Calculated properties

We ran r²SCAN ΔSCF on r²SCAN+rVV10 geometries on a Ti atom (bonded to 4 O, and to O of the surface) of intact adsorbed Ti(OMe)4 on hydroxylated α-Al2O3(0001), with 15.3 bridging OH per nm² (coverage 0.73 per nm²) (remark: its lab check passed, but had no case like this; its calibration, in a metal, may not carry over; less sure, as electrons probably drifted into a level that the hole pulls down; less sure for a transition metal in a compound) and found that its binding energy Eb of the titanium 2p3/2 level with respect to the vacuum level of the surface without adsorbates (calibrated to one measured line) is 462.10 eV. We ran r²SCAN ΔSCF on r²SCAN+rVV10 geometries on a Ti atom (bonded to 4 N, and to F of the surface) of intact adsorbed Ti(NMe2)4 on Si(100)-(2×1), with one F on each dimer atom (coverage 0.85 per nm²) (remark: its lab check passed, but had no case like this; partly dissociated, with a bond stretched by over 18%; its calibration, in a metal, may not carry over; at best metastable, as a reacted form is lower; less sure for a transition metal in a compound) and found that its binding energy Eb of the titanium 2p3/2 level with respect to the vacuum level of the surface without adsorbates (calibrated to one measured line) is 461.92 eV. When a surface Ti atom (bonded to 5 N, and to Cl of the adsorbate; 0.1 Å below the adsorbate-free surface's top heavy atom; one of 3 alike) beside the adsorbed product of the step ZrCl4 → ZrCl3* + Cl* on clean (100)-oriented TiN surface (at a coverage of 0.86/nm²) is calculated with RPBE ΔSCF on r²SCAN+rVV10 geometries (remark: its lab check passed, but had no case like this; its calibration, in a metal, may not carry over; the product may have lower forms), the Ti 2p3/2 core-level binding energy relative to EF (calibrated against one experimental peak) is 454.80 eV. When a surface Ti atom (bonded to 2 H and 9 Ti, and to 2 C and Si of the adsorbate; 0.5 Å above the adsorbate-free surface's top heavy atom) beside reacted SiMe3Cl (split into C3H7Si (on Ti), 2 × H (on Ti) and Cl (on Ti)) on Ti(0001) (clean surface) (at a coverage of 0.84/nm²) is calculated with r²SCAN ΔSCF on r²SCAN+rVV10 geometries (remark: its lab check passed, but had no case like this; other products may be lower), the Ti 2p3/2 core-level binding energy relative to EF (calibrated against one experimental peak) is 454.01 eV, the Ti 2p3/2 chemical shift referenced to the substrate's own Ti 2p3/2 line is 0.29 eV, the Ti 2p3/2 core-level shift excluding final-state screening, relative to the same line of the substrate is 0.45 eV and the Ti 2p3/2 final-state shift vs. the substrate line is -0.16 eV.